Calculated properties

rhombohedral NiCrO3 (R3c)
functional: r2SCAN+U
largest site-resolved magnetic moment: 2.23 μ_B
magnetization: 0.99 T
Fermi-level spin polarization magnitude: 100 %
energy of the lowest non-ferromagnetic order relative to the ferromagnetic state: 42.8 meV per magnetic atom

NaBaAlWO6 (P4/nmm), (100) surface
functional: r2SCAN
surface energy: 0.99 J m⁻²

triclinic In4As2Se3 (P1)
functional: r2SCAN+rVV10
cell volume per atom: 28.5 Å³/atom

CuZnMnGaO4 (I-4)
functional: r2SCAN+U
remark: the magnetic order is undecided
magnetization M: 0.62 μ_B/atom